Simulation summary

Crystal; System; Method; Remark; Result
fcc Ni; gallium–vacancy pair (Ga(Ni)–V(Ni)), most stable configuration on the diffusion path; RPBE; -; "local magnetic moment on the solute atom -0.1 Bohr magnetons; total magnetization change on defect formation -2.7 Bohr magnetons"
a bilayer of GaSe-type GaInSe2 (Se-Ga-In-Se from the bottom) on GaSe-type GaInSe2 (Se-In-Ga-Se from the bottom) in AbbA BaaB stacking; sites lettered from the bottom, anions in capitals; LDA; not checked against measurements; "VBM relative to the vacuum level above -5.883 eV; vacuum-aligned CBM (top-side vacuum reference) -4.740 eV"
Hf0.5Zr0.5O2 on SiO2/Si(001); "O atom (bonded to 2 Si at 1.63 Å with an angle of 169°; 4.6 Å from the defect's centre; 0.2 Å into the Si from the Si/SiO2 interface at the channel's lower face) at an O vacancy (charge 0; 2.3 Å into the amorphous SiO2 from the SiO2/Hf0.5Zr0.5O2 interface nearest the channel's lower face) in a stack"; PBEsol ΔSCF on HSE06 geometries; "atoms' shifts narrowly missed their lab check; one small model of the interface; includes a wider rearrangement of the stack"; "ΔBE (O 1s, same atom, with defect minus without) 0.02 eV; O 1s binding-energy shift excluding final-state screening, vs. the same atom with no defect 0.04 eV; final-state relaxation contribution to the O 1s BE shift vs. the same atom with no defect -0.02 eV"
Si vacancy with added H near the interface of nitrided SiO2 on 4H-SiC(11-20); depth 2.2 Å in 4H-SiC, interface 1; HSE06; "one site in one model; the passivant doesn't stay bonded at the defect; the defect moves or rebonds away from this site; its depth differs with its charge; this method missed its lab check"; A_iso(C-13) at the site of maximum spin density, q = +1 223.3 MHz
rutile-structured TiO2 with 1 lutetium substituted for titanium and 1 interstitially incorporated hydrogen per 16 formula units; most stable configuration found, fully relaxed cell, P1 symmetry, parent rutile axes a ≤ b, monodomain response at 0 K and fixed strain; LDA; "the same calculation in r2SCAN+rVV10 missed its lab check; the rutile cell can't hold a distortion that may lower it; the cell is polar, so this may be a frozen ferroelectric's response; undoped rutile TiO2 comes out much too soft"; "ΔD/(ε0 ΔE) along c between E = ±1 MV/cm 223; induced polarization at 1 MV/cm in the stiffer direction along the c axis 16.78 μC/cm2; charged energy density at 1 MV/cm along c, in the less polarisable sense 7.60 J/cm³; field-induced polarisation along c at 1 MV/cm, softer sense 22.61 μC/cm2; ESD at 1 MV/cm (along c, softer polarity) 10.21 J/cm³"
gas-phase reaction of RhH(PF3)3 with HI giving the oxidative-addition product RhH2I(PF3)3; -; ωB97X-D3(BJ); -; "I–H distance in the product (broken bond) 3.22 Å; Mayer bond order (MBO) of the cleaved I–H bond in the product 0.00; new Rh–I bond length in the product 2.69 Å; MBO(Rh–I) for the new bond in the product 0.83; new Rh–H bond length in the product 1.58 Å; MBO(Rh–H) for the new bond in the product 0.80"
aqueous-phase ligand exchange [Ru(C2O4)(H2O)4] + C2O4²⁻ → [Ru(C2O4)2(H2O)2]²⁻ + 2 H2O; ligand, in any protonation state: oxalate; PBE0-D3(BJ)/SMD//B3LYP-D4 with 12 explicit outer waters; "the same calculation in ωB97M-V/SMD missed its lab check; the method's mean absolute error on like measurements is 3.3 log units"; log stability constant (log₁₀ K) at 25 °C 4.2
low-cristobalite SiO2(101) carrying 4.9 single silanol (≡Si–OH) sites per nm²; "etch step (*O)2GeF2 + HF(g) + H2O(g) → (*O)GeF3 + *OH + H2O(g) (HF breaking the Ge-O back bond, with H2O as the proton's relay; once the site has reacted with 1 HF; Ge in place of the reacting Si atom), cell area 1.63 nm²"; transition-state theory on HSE06-D3(BJ)//r²SCAN+rVV10 with a CCSD(T) cluster correction; "r2SCAN+rVV10 missed its lab check on barriers; the products lie above the transition state; the saddle may be that of another motion"; "log₁₀ of the surface reaction rate constant k (s⁻¹) from the adsorbed state at 25 °C -3.8; log₁₀ of the surface reaction rate constant k (s⁻¹) from the adsorbed state at 250 °C 3.3; log₁₀ of the surface reaction rate constant k (s⁻¹) from the adsorbed state at 600 °C 7.2"